## LaAuO2 (space group R-3m), (01-12) surface
DFT-r2SCAN results
surface energy per unit area: 0.6 J m-2

## Ti₃CO₃ (001) surface (space group P2₁/m, no. 11)
DFT-r2SCAN results
surface energy per unit area: 0.8 J m-2

## cubic Laves phase HfW₂ (111) surface
DFT-r2SCAN results
surface energy per unit area: 3.5 J m-2

## Pd2ZnSi (space group Fm-3m), (110) surface
DFT-r2SCAN results
surface energy per unit area: 1.0 J m-2